Computed values

Q: What does DFT-PBEsol give for Cs2PbTe2 (Ibam) (remark: doubtful)?
A: The reciprocal of the direction-averaged inverse hole effective mass is 0.879 m_e.

Q: What does r2SCAN+D4 give for C5H7N11O6 (P-1, #2) (at 1 gigapascals) (remark: doubtful)?
A: The reciprocal of the direction-averaged inverse hole effective mass is 8.099 m_e.

Q: What does DFT-PBEsol give for ramsdellite-type TiO2?
A: The reciprocal of the direction-averaged inverse hole effective mass is 1.801 m_e.
In the lab, TiO2 (anatase, I41/amd) shows a hole mass of 0.8 m_e (298 K).

Task: estimate the r2SCAN+D3(BJ) result for Ga3AlSe2S2 (P3m1, #156) (+2.4% [1-100] uniaxial strain, lateral dimensions fixed).
Answer: reciprocal of the direction-averaged inverse hole effective mass 0.460 m_e, strain energy per atom 4.232 meV/atom and uniaxial stress (+ tensile, − compressive) 2.579 GPa

Q: What does rVV10 give for C4H6N2S2Sn (Pmmn, #59) (at 1 gigapascals) (remark: doubtful)?
A: The reciprocal of the direction-averaged inverse hole effective mass is 3.231 m_e.

Task: estimate the hybrid DFT (HSE06) result for KBa2BiO5 (Immm, #71) (biaxial ε∥ = -0.5%, (010) plane) (remark: doubtful).
Answer: reciprocal of the direction-averaged inverse hole effective mass 1.839 m_e

Task: estimate the DFT-PBEsol result for BaSrCa2As2O (I4mm, #107).
Answer: reciprocal of the direction-averaged inverse hole effective mass 0.243 m_e

Q: What does r2SCAN+D3(BJ) give for Sn3SiS4Se4 (P2/m, #10) (remark: doubtful)?
A: The reciprocal of the direction-averaged inverse hole effective mass is 0.513 m_e.

Task: estimate the BEEF-vdW result for PbBeZn2Te4 (P3m1, #156).
Answer: reciprocal of the direction-averaged inverse hole effective mass 0.347 m_e and median optical excitation energy 3.663 eV

Q: What does r2SCAN+rVV10 give for BiFeO3 (P4mm, #99) (+3% [100] uniaxial strain) (remark: doubtful)?
A: The reciprocal of the direction-averaged inverse hole effective mass is 2.561 m_e.

Task: estimate the MS1 result for Kr (Fm-3m, #225) (remark: doubtful).
Answer: reciprocal of the direction-averaged inverse hole effective mass 2.916 m_e

Task: estimate the DFT (r2SCAN) result for ZnTe (F-43m, #216).
Answer: reciprocal of the direction-averaged inverse hole effective mass 0.226 m_e
When ZnTe (F-43m) is measured, the hole mass is 0.6 m_e (zincblende).

Task: estimate the rev-vdW-DF2 result for GaB3N4 (Imm2, #44) (remark: doubtful).
Answer: reciprocal of the direction-averaged inverse hole effective mass 0.749 m_e

Task: estimate the DFT (r2SCAN) result for CaSn2Te3 (Immm).
Answer: reciprocal of the direction-averaged inverse hole effective mass 0.128 m_e, G_Hill 26.01 GPa, Young's modulus (Voigt–Reuss–Hill average) 64.87 GPa, Poisson's ratio (Hill) 0.247 and speed of sound (longitudinal, polycrystalline) 3.723 km s⁻¹

Task: estimate the hybrid DFT (HSE06) result for InScAl2N4 (I-4m2, #119) (remark: doubtful).
Answer: reciprocal of the direction-averaged inverse hole effective mass 0.556 m_e

Q: What does hybrid DFT (HSE06) give for BaTiO3 (Amm2, #38) ([001], [010] shear strain component = +5.4%) (remark: doubtful)?
A: The reciprocal of the direction-averaged inverse hole effective mass is 1.198 m_e.